First-principles data

- dissociation of Ta(NH)Cl3* into Ta(NH)Cl2* and Cl* on N-terminated ε-TaN(10-11): harmonic transition-state theory on RPBE//rev-vdW-DF2 (remark: no saddle, as the path falls straight to the products) log10 of the forward rate constant in s⁻¹ (200 °C) 11.1, log10 of the forward rate constant in s⁻¹ (300 °C) 11.4, log10 of the forward rate constant in s⁻¹ (400 °C) 11.6, log10 of the backward rate constant in s⁻¹ (300 °C, per site at unit coverages) 3.4
- surface reaction CH3CH_ads → CH3C_ads + H_ads on single-crystal Co(0001): harmonic transition-state theory on rev-vdW-DF2 (remark: this method missed its lab check on barriers) log10 of the forward rate constant in s⁻¹ (200 °C) 12.9, log10 of the forward rate constant in s⁻¹ (300 °C) 12.9, log10 of the forward rate constant in s⁻¹ (400 °C) 13.0, log10 of the backward rate constant in s⁻¹ (300 °C, per site at unit coverages) 6.9
- surface reaction CH3CNHCH2_ads → CH3CNHCH_ads + H_ads on single-crystal Rh(111): harmonic transition-state theory on RPBE//rev-vdW-DF2 log10 of the forward rate constant in s⁻¹ (200 °C) 10.9, log10 of the forward rate constant in s⁻¹ (300 °C) 11.4, log10 of the forward rate constant in s⁻¹ (400 °C) 11.8, log10 of the backward rate constant in s⁻¹ (300 °C, per site at unit coverages) 7.0
- bond scission in Mo(NH3)F* to give MoF* and NH3* on a β-Mo2N(001) slab terminated by Mo and N atoms: harmonic transition-state theory on r²SCAN+rVV10//rev-vdW-DF2 (remark: the same calculation in rev-vdW-DF2 missed its lab check on barriers) log10 of the forward rate constant in s⁻¹ (200 °C) 8.9, log10 of the forward rate constant in s⁻¹ (300 °C) 9.5, log10 of the forward rate constant in s⁻¹ (400 °C) 10.0
- reaction Mo(CH2CHCH2)Cp(CO)2* → Mo(CH2CHCH2)Cp(CO)* + CO* on Mo(110) precovered with 11.4 H per nm², 1.75 nm² surface supercell: harmonic transition-state theory on r²SCAN+rVV10//rev-vdW-DF2 (remark: the same calculation in rev-vdW-DF2 missed its lab check on clean surfaces' barriers; an adsorbed state may be short-lived; no saddle, as the path falls straight to the products; may be too fast, as any rise to the separated fragments isn't counted) log10 of the forward rate constant in s⁻¹ (200 °C) 11.1, log10 of the forward rate constant in s⁻¹ (300 °C) 11.6, log10 of the forward rate constant in s⁻¹ (400 °C) 11.9
- dissociation of SiO* into O* and Si* on Si-terminated C54 TiSi2(111): harmonic transition-state theory on r²SCAN+rVV10//rev-vdW-DF2 (remark: the same calculation in rev-vdW-DF2 missed its lab check on barriers) log10 of the forward rate constant in s⁻¹ (200 °C) 8.7, log10 of the forward rate constant in s⁻¹ (300 °C) 9.4, log10 of the forward rate constant in s⁻¹ (400 °C) 10.0, log10 of the reaction probability per collision from the gas (300 °C) 0.0
- reaction NiCp(NO)* → Ni(cyclo[CCHCHCHCH])(NO)* + H* on Al/Ni-terminated NiAl(110): harmonic transition-state theory on optB88-vdW//rev-vdW-DF2 (remark: the same calculation in rev-vdW-DF2 missed its lab check on barriers) log10 of the forward rate constant in s⁻¹ (200 °C) -3.3, log10 of the forward rate constant in s⁻¹ (300 °C) -0.5, log10 of the forward rate constant in s⁻¹ (400 °C) 1.4, log10 of the backward rate constant in s⁻¹ (300 °C, per site at unit coverages) 5.1, log10 of the reaction probability per collision from the gas (300 °C) 0.0
- dissociation of adsorbed CH3C(CH)NCCHN into adsorbed CH3C(C)NCCHN and H on the Al/Co-terminated CoAl(110) surface: harmonic transition-state theory on r²SCAN+rVV10//rev-vdW-DF2 (remark: the same calculation in rev-vdW-DF2 missed its lab check on barriers; the energy of spin polarization is rev-vdW-DF2's; the slab's lower magnetic state isn't used) log10 of the forward rate constant in s⁻¹ (200 °C) 10.4, log10 of the forward rate constant in s⁻¹ (300 °C) 11.1, log10 of the forward rate constant in s⁻¹ (400 °C) 11.6
- conversion of *cyclo[C(CH2CH3)CHCH(O)CHCH] to *EtCp and *O on the (10-11) facet of Ru: harmonic transition-state theory on optB88-vdW//rev-vdW-DF2 (remark: the same calculation in rev-vdW-DF2 missed its lab check on barriers) log10 of the forward rate constant in s⁻¹ (200 °C) 8.3, log10 of the forward rate constant in s⁻¹ (300 °C) 9.3, log10 of the forward rate constant in s⁻¹ (400 °C) 9.9, log10 of the backward rate constant in s⁻¹ (300 °C, per site at unit coverages) -1.3
- reaction SiH3N(CH3)2* → N(CH3)2* + SiH3* on Si-terminated IrSi(011) (axes b < a < c) precovered with 3.8 PF3 per nm², 1.57 nm² surface supercell: harmonic transition-state theory on rev-vdW-DF2 (remark: this method missed its lab check on clean surfaces' barriers; only an estimate, as no saddle converged; may be too fast, as any rise to the separated fragments isn't counted) log10 of the forward rate constant in s⁻¹ (200 °C) -2.0, log10 of the forward rate constant in s⁻¹ (300 °C) 0.6, log10 of the forward rate constant in s⁻¹ (400 °C) 2.5, log10 of the reaction probability per collision from the gas (300 °C, if the layer doesn't block it) -12.8
- splitting of chemisorbed CH3C(C)CH3 into adsorbed CH3C(C)CH2 and a hydrogen adatom on Si-terminated TaSi2(10-12): harmonic transition-state theory on optB88-vdW//rev-vdW-DF2 (remark: the same calculation in rev-vdW-DF2 missed its lab check on barriers) log10 of the forward rate constant in s⁻¹ (200 °C) 6.4, log10 of the forward rate constant in s⁻¹ (300 °C) 7.7, log10 of the forward rate constant in s⁻¹ (400 °C) 8.6
- Ni/Si-terminated NiSi(111): SiI3OC(CH3)(CHC(CH3)(O))* -> SiI2OC(CH3)(CHC(CH3)(O))* + I*: harmonic transition-state theory on RPBE//rev-vdW-DF2 (remark: a lower, chelated state may have been missed; the barrier may be too low, as DFT didn't follow the whole path) log10 of the forward rate constant in s⁻¹ (200 °C) 10.1, log10 of the forward rate constant in s⁻¹ (300 °C) 10.5, log10 of the forward rate constant in s⁻¹ (400 °C) 10.8
- reaction of adsorbed HCOOH with adsorbed F to give adsorbed HCOO and adsorbed HF on Ir(111) pre-covered with 11.6 F atoms per nm², 1.03 nm² surface supercell: harmonic transition-state theory on r²SCAN+rVV10//rev-vdW-DF2 (remark: the same calculation in rev-vdW-DF2 missed its lab check on clean surfaces' barriers; only an estimate, as no saddle converged; may be too fast, as any rise to the separated fragments isn't counted) log10 of the forward rate constant in s⁻¹ (200 °C, per site at unit coverages) 8.2, log10 of the forward rate constant in s⁻¹ (300 °C, per site at unit coverages) 9.1, log10 of the forward rate constant in s⁻¹ (400 °C, per site at unit coverages) 9.8
- BHOC(CH3)(CHC(CH3)(O))* → BH* + acac* on Cu(111), acac: acetylacetonate: harmonic transition-state theory on optB88-vdW//rev-vdW-DF2 (remark: the same calculation in rev-vdW-DF2 missed its lab check on barriers) log10 of the forward rate constant in s⁻¹ (200 °C) 1.7, log10 of the forward rate constant in s⁻¹ (300 °C) 3.7, log10 of the forward rate constant in s⁻¹ (400 °C) 5.1, log10 of the backward rate constant in s⁻¹ (300 °C, per site at unit coverages) 9.9
- the reaction cyclo[CCCHCHCH]* → CCHCHCHC* on Sc/Si-terminated ScSi(010) (axes c < a < b): harmonic transition-state theory on optB88-vdW//rev-vdW-DF2 (remark: the same calculation in rev-vdW-DF2 missed its lab check on barriers) log10 of the forward rate constant in s⁻¹ (200 °C) 3.2, log10 of the forward rate constant in s⁻¹ (300 °C) 4.9, log10 of the forward rate constant in s⁻¹ (400 °C) 6.2, log10 of the backward rate constant in s⁻¹ (300 °C) 8.9
- the reaction CH4* → CH3* + H* on W(110): harmonic transition-state theory on optB88-vdW//rev-vdW-DF2 (remark: the same calculation in rev-vdW-DF2 missed its lab check on barriers) log10 of the forward rate constant in s⁻¹ (200 °C) 3.8, log10 of the forward rate constant in s⁻¹ (300 °C) 5.0, log10 of the forward rate constant in s⁻¹ (400 °C) 5.8, log10 of the backward rate constant in s⁻¹ (300 °C, per site at unit coverages) 1.3, log10 of the reaction probability per collision from the gas (300 °C) -6.0